Computed values

crystal	method	remark	log10 k (k in cm³ molecule⁻¹ s⁻¹, 100 °C, singlet path, high-pressure limit)	log10 k (k in cm³ molecule⁻¹ s⁻¹, 200 °C, singlet path, high-pressure limit)	log10 k (k in cm³ molecule⁻¹ s⁻¹, 300 °C, singlet path, high-pressure limit)	log10 k (k in cm³ molecule⁻¹ s⁻¹, 400 °C, singlet path, high-pressure limit)
gas-phase oxidative-addition pathway from Mo(CH2CHCHCH2)2 + CH4 to MoH(CH2CHCHCH2)2(CH3)	transition-state theory with Eckart tunneling on ωB97M-V//ωB97X-D3(BJ)	this method missed its lab check on rates; one step's saddle wasn't found in DFT; needs a change of spin, so may be far slower; another path, which needs no crossing of spins, may set the rate; may be far slower at low pressure	-16.8	-16.3	-15.9	-15.5